Simulation summary

With r2SCAN+U, we obtain for Sr2Ca3V3O13 in P-3 a density ρ of 3.69 g/cm^3 and a decomposition energy ΔEd (compound minus competing phases) of 11 meV/atom.